Simulation summary

Boltzmann equation in PET-MAD, on a structure that the potential relaxed and DFT didn't gives BaCdSiSe4 (Fdd2) (temperature: 300) a MLIP-BTE ⟨κ$_{lat}$⟩ at 300 K of 0.91 W/mK, a κ$_{L}$ along the highest-κ$_{L}$ direction (BTE, MLIP, 300 K) of 1.05 W/mK, a lowest principal lattice thermal conductivity (LTC) at 300 K from a phonon BTE calculation with a machine learning potential (MLP) of 0.76 W/mK, a lattice thermal conductivity anisotropy ratio κ$_{max}$/κ$_{min}$ at 300 K (BTE, machine-learned potential) of 1.37, a directionally averaged lattice thermal conductivity κ$_{L}$ of the isotopically pure crystal at 300 K from the phonon BTE with an ML potential of 0.92 W/mK and a mean relative phonon linewidth at 300 K (BTE, machine-learning potential) of 2.33 %. Boltzmann equation in PET-MAD, on a structure that the potential relaxed and DFT didn't predicts that HfSe$_{3}$ (P2$_{1}$/m, No. 11) (temperature: 300) has a MLIP-BTE ⟨κ$_{lat}$⟩ at 300 K of 3.61 W/mK, a κ$_{L}$ along the highest-κ$_{L}$ direction (BTE, MLIP, 300 K) of 7.06 W/mK, a lowest principal lattice thermal conductivity (LTC) at 300 K from a phonon BTE calculation with a machine learning potential (MLP) of 0.36 W/mK, a lattice thermal conductivity anisotropy ratio κ$_{max}$/κ$_{min}$ at 300 K (BTE, machine-learned potential) of 19.59, a directionally averaged lattice thermal conductivity κ$_{L}$ of the isotopically pure crystal at 300 K from the phonon BTE with an ML potential of 3.64 W/mK and a mean relative phonon linewidth at 300 K (BTE, machine-learning potential) of 2.99 %. Boltzmann equation in PET-MAD, on a structure that the potential relaxed and DFT didn't predicts that AgAuSiTe$_{3}$ (Cc, No. 9) (temperature: 300) has a MLIP-BTE ⟨κ$_{lat}$⟩ at 300 K of 0.44 W/mK, a κ$_{L}$ along the highest-κ$_{L}$ direction (BTE, MLIP, 300 K) of 0.56 W/mK, a lowest principal lattice thermal conductivity (LTC) at 300 K from a phonon BTE calculation with a machine learning potential (MLP) of 0.34 W/mK, a lattice thermal conductivity anisotropy ratio κ$_{max}$/κ$_{min}$ at 300 K (BTE, machine-learned potential) of 1.65, a directionally averaged lattice thermal conductivity κ$_{L}$ of the isotopically pure crystal at 300 K from the phonon BTE with an ML potential of 0.45 W/mK and a mean relative phonon linewidth at 300 K (BTE, machine-learning potential) of 6.11 %. Boltzmann equation in PET-MAD, on a structure that the potential relaxed and DFT didn't gives Be$_{2}$TeS (I$\bar{4}$2d, No. 122) (temperature: 300) a MLIP-BTE ⟨κ$_{lat}$⟩ at 300 K of 31.00 W/mK, a κ$_{L}$ along the highest-κ$_{L}$ direction (BTE, MLIP, 300 K) of 31.40 W/mK, a lowest principal lattice thermal conductivity (LTC) at 300 K from a phonon BTE calculation with a machine learning potential (MLP) of 30.22 W/mK, a lattice thermal conductivity anisotropy ratio κ$_{max}$/κ$_{min}$ at 300 K (BTE, machine-learned potential) of 1.04, a directionally averaged lattice thermal conductivity κ$_{L}$ of the isotopically pure crystal at 300 K from the phonon BTE with an ML potential of 35.41 W/mK and a mean relative phonon linewidth at 300 K (BTE, machine-learning potential) of 0.40 %. Boltzmann equation in PET-MAD, on a structure that the potential relaxed and DFT didn't predicts that InAlN$_{2}$ (P$\bar{4}$m2, No. 115) (temperature: 300) has a MLIP-BTE ⟨κ$_{lat}$⟩ at 300 K of 111.78 W/mK, a κ$_{L}$ along the highest-κ$_{L}$ direction (BTE, MLIP, 300 K) of 127.33 W/mK, a lowest principal lattice thermal conductivity (LTC) at 300 K from a phonon BTE calculation with a machine learning potential (MLP) of 80.68 W/mK, a lattice thermal conductivity anisotropy ratio κ$_{max}$/κ$_{min}$ at 300 K (BTE, machine-learned potential) of 1.58, a directionally averaged lattice thermal conductivity κ$_{L}$ of the isotopically pure crystal at 300 K from the phonon BTE with an ML potential of 112.86 W/mK and a mean relative phonon linewidth at 300 K (BTE, machine-learning potential) of 0.30 %. Boltzmann equation in PET-OMat, on a structure that the potential relaxed and DFT didn't predicts that ZnFe$_{2}$O$_{3}$ (I$\bar{4}$m2, No. 119) (temperature: 300) has a MLIP-BTE ⟨κ$_{lat}$⟩ at 300 K of 16.47 W/mK, a κ$_{L}$ along the highest-κ$_{L}$ direction (BTE, MLIP, 300 K) of 20.75 W/mK, a lowest principal lattice thermal conductivity (LTC) at 300 K from a phonon BTE calculation with a machine learning potential (MLP) of 7.90 W/mK, a lattice thermal conductivity anisotropy ratio κ$_{max}$/κ$_{min}$ at 300 K (BTE, machine-learned potential) of 2.63, a directionally averaged lattice thermal conductivity κ$_{L}$ of the isotopically pure crystal at 300 K from the phonon BTE with an ML potential of 16.73 W/mK and a mean relative phonon linewidth at 300 K (BTE, machine-learning potential) of 1.77 %. Boltzmann equation in PET-MAD, on a structure that the potential relaxed and DFT didn't predicts that LiGaTe$_{2}$ (I$\bar{4}$2d, No. 122) (temperature: 300) has a MLIP-BTE ⟨κ$_{lat}$⟩ at 300 K of 6.16 W/mK, a κ$_{L}$ along the highest-κ$_{L}$ direction (BTE, MLIP, 300 K) of 7.52 W/mK, a lowest principal lattice thermal conductivity (LTC) at 300 K from a phonon BTE calculation with a machine learning potential (MLP) of 5.48 W/mK, a lattice thermal conductivity anisotropy ratio κ$_{max}$/κ$_{min}$ at 300 K (BTE, machine-learned potential) of 1.37, a directionally averaged lattice thermal conductivity κ$_{L}$ of the isotopically pure crystal at 300 K from the phonon BTE with an ML potential of 6.35 W/mK and a mean relative phonon linewidth at 300 K (BTE, machine-learning potential) of 1.03 %. Boltzmann equation in PET-MAD, on a structure that the potential relaxed and DFT didn't gives MoTe$_{2}$ (P6$_{3}$/mmc, No. 194) (temperature: 300) a MLIP-BTE ⟨κ$_{lat}$⟩ at 300 K of 24.13 W/mK, a directionally averaged lattice thermal conductivity κ$_{L}$ of the isotopically pure crystal at 300 K from the phonon BTE with an ML potential of 25.77 W/mK, a mean relative phonon linewidth at 300 K (BTE, machine-learning potential) of 0.52 %, a MLIP-BTE fraction of phonon thermal conductivity arising from intermode tunneling at 300 K of 0.08 %, a τ$_{4ph}$⁻¹/τ$_{tot}$⁻¹ for heat-carrying phonons at T = 300 K (machine-learned potential, Boltzmann equation) of 4.4 % and a κ-weighted median phonon MFP (MLIP, BTE, 300 K) of 140.4 nm. Boltzmann equation in PET-MAD, on a structure that the potential relaxed and DFT didn't gives PbLa$_{4}$Si$_{3}$O$_{13}$ (P6$_{3}$, No. 173) (temperature: 300) a MLIP-BTE ⟨κ$_{lat}$⟩ at 300 K of 0.84 W/mK, a κ$_{L}$ along the highest-κ$_{L}$ direction (BTE, MLIP, 300 K) of 1.15 W/mK, a lowest principal lattice thermal conductivity (LTC) at 300 K from a phonon BTE calculation with a machine learning potential (MLP) of 0.69 W/mK, a lattice thermal conductivity anisotropy ratio κ$_{max}$/κ$_{min}$ at 300 K (BTE, machine-learned potential) of 1.68, a directionally averaged lattice thermal conductivity κ$_{L}$ of the isotopically pure crystal at 300 K from the phonon BTE with an ML potential of 0.84 W/mK and a mean relative phonon linewidth at 300 K (BTE, machine-learning potential) of 6.89 %. Boltzmann equation in PET-MAD, on a structure that the potential relaxed and DFT didn't predicts that CdGa$_{2}$SnP$_{4}$ (I$\bar{4}$, No. 82) (temperature: 300) has a MLIP-BTE ⟨κ$_{lat}$⟩ at 300 K of 22.94 W/mK, a κ$_{L}$ along the highest-κ$_{L}$ direction (BTE, MLIP, 300 K) of 23.94 W/mK, a lowest principal lattice thermal conductivity (LTC) at 300 K from a phonon BTE calculation with a machine learning potential (MLP) of 20.92 W/mK, a lattice thermal conductivity anisotropy ratio κ$_{max}$/κ$_{min}$ at 300 K (BTE, machine-learned potential) of 1.14, a directionally averaged lattice thermal conductivity κ$_{L}$ of the isotopically pure crystal at 300 K from the phonon BTE with an ML potential of 24.64 W/mK and a mean relative phonon linewidth at 300 K (BTE, machine-learning potential) of 0.42 %. Boltzmann equation in PET-MAD, on a structure that the potential relaxed and DFT didn't gives CdTe$_{2}$ (P$\bar{4}$2$_{1}$m, No. 113) (temperature: 300) a MLIP-BTE ⟨κ$_{lat}$⟩ at 300 K of 1.00 W/mK, a κ$_{L}$ along the highest-κ$_{L}$ direction (BTE, MLIP, 300 K) of 1.22 W/mK, a lowest principal lattice thermal conductivity (LTC) at 300 K from a phonon BTE calculation with a machine learning potential (MLP) of 0.56 W/mK, a lattice thermal conductivity anisotropy ratio κ$_{max}$/κ$_{min}$ at 300 K (BTE, machine-learned potential) of 2.16, a directionally averaged lattice thermal conductivity κ$_{L}$ of the isotopically pure crystal at 300 K from the phonon BTE with an ML potential of 1.01 W/mK and a mean relative phonon linewidth at 300 K (BTE, machine-learning potential) of 2.38 %. Boltzmann equation in PET-OMat, on a structure that the potential relaxed and DFT didn't gives RbGdO$_{2}$ (R$\bar{3}$m, No. 166) (temperature: 300) a MLIP-BTE ⟨κ$_{lat}$⟩ at 300 K of 4.77 W/mK, a κ$_{L}$ along the highest-κ$_{L}$ direction (BTE, MLIP, 300 K) of 5.71 W/mK, a lowest principal lattice thermal conductivity (LTC) at 300 K from a phonon BTE calculation with a machine learning potential (MLP) of 2.90 W/mK, a lattice thermal conductivity anisotropy ratio κ$_{max}$/κ$_{min}$ at 300 K (BTE, machine-learned potential) of 1.97, a directionally averaged lattice thermal conductivity κ$_{L}$ of the isotopically pure crystal at 300 K from the phonon BTE with an ML potential of 4.82 W/mK and a mean relative phonon linewidth at 300 K (BTE, machine-learning potential) of 2.95 %. Boltzmann equation in PET-MAD, on a structure that the potential relaxed and DFT didn't gives AlSbO$_{4}$ (Cmmm, No. 65) (temperature: 300) a MLIP-BTE ⟨κ$_{lat}$⟩ at 300 K of 41.01 W/mK, a κ$_{L}$ along the highest-κ$_{L}$ direction (BTE, MLIP, 300 K) of 54.11 W/mK, a lowest principal lattice thermal conductivity (LTC) at 300 K from a phonon BTE calculation with a machine learning potential (MLP) of 26.23 W/mK, a lattice thermal conductivity anisotropy ratio κ$_{max}$/κ$_{min}$ at 300 K (BTE, machine-learned potential) of 2.06, a directionally averaged lattice thermal conductivity κ$_{L}$ of the isotopically pure crystal at 300 K from the phonon BTE with an ML potential of 41.43 W/mK and a mean relative phonon linewidth at 300 K (BTE, machine-learning potential) of 0.80 %. Boltzmann equation in PET-MAD, on a structure that the potential relaxed and DFT didn't predicts that SnGeSi4 (R-3m) (temperature: 300) has a MLIP-BTE ⟨κ$_{lat}$⟩ at 300 K of 31.22 W/mK, a κ$_{L}$ along the highest-κ$_{L}$ direction (BTE, MLIP, 300 K) of 40.07 W/mK, a lowest principal lattice thermal conductivity (LTC) at 300 K from a phonon BTE calculation with a machine learning potential (MLP) of 13.53 W/mK, a lattice thermal conductivity anisotropy ratio κ$_{max}$/κ$_{min}$ at 300 K (BTE, machine-learned potential) of 2.96, a directionally averaged lattice thermal conductivity κ$_{L}$ of the isotopically pure crystal at 300 K from the phonon BTE with an ML potential of 34.24 W/mK and a mean relative phonon linewidth at 300 K (BTE, machine-learning potential) of 0.40 %. Boltzmann equation in PET-MAD, on a structure that the potential relaxed and DFT didn't gives Mg2ZnO3 (Immm) (temperature: 300) a MLIP-BTE ⟨κ$_{lat}$⟩ at 300 K of 14.79 W/mK, a κ$_{L}$ along the highest-κ$_{L}$ direction (BTE, MLIP, 300 K) of 16.29 W/mK, a lowest principal lattice thermal conductivity (LTC) at 300 K from a phonon BTE calculation with a machine learning potential (MLP) of 13.83 W/mK, a lattice thermal conductivity anisotropy ratio κ$_{max}$/κ$_{min}$ at 300 K (BTE, machine-learned potential) of 1.18, a directionally averaged lattice thermal conductivity κ$_{L}$ of the isotopically pure crystal at 300 K from the phonon BTE with an ML potential of 15.15 W/mK and a mean relative phonon linewidth at 300 K (BTE, machine-learning potential) of 2.10 %. Boltzmann equation in PET-OMat, on a structure that the potential relaxed and DFT didn't gives KNiO2 (P-1) (temperature: 300) (remark: without scattering by spins) a MLIP-BTE ⟨κ$_{lat}$⟩ at 300 K of 3.40 W/mK and a directionally averaged lattice thermal conductivity κ$_{L}$ of the isotopically pure crystal at 300 K from the phonon BTE with an ML potential of 3.47 W/mK.